Fe7Pt3Ni2 (P2/m), neutral O interstitial, 24-atom cell by HISS → density of electronic states g(E) within roughly 0.4 eV on either side of the Fermi level 0.295 states/eV per atom, spin polarization near E_F -44.96 %, total spin moment per cell 49.75 μ_B, max. atomic spin moment m_s 3.406 μ_B
FeTeSe (#10), neutral interstitial He atom (Heᵢ), periodic cell with 24 atoms by DFT-PBEsol → density of electronic states g(E) within roughly 0.4 eV on either side of the Fermi level 0.414 states/eV per atom
TaSiC2 (Cm), Ge substituting for Si (site 1 of 2), 1 in 12 by DFT (r2SCAN) → density of electronic states g(E) within roughly 0.4 eV on either side of the Fermi level 0.305 states/eV per atom
Sc₅Si₃ (#193) by HISS → density of electronic states g(E) within roughly 0.4 eV on either side of the Fermi level 0.406 states/eV per atom